Calculations on NiGe(011) covered by Ir(001) with r2SCAN+rVV10 (remark: this method failed its lab check) yield a reversible work per unit area to separate the interface into two free surfaces of 3.84 J/m^2, an effective work of adhesion min(W_sep, 2γ_metal) of 3.84 J/m^2 and an equilibrium contact angle of 85 °.
Calculations on PtCoO2(11−20) covered by Li(110) with r2SCAN+rVV10 yield an interfacial spacing d of 0.99 angstrom.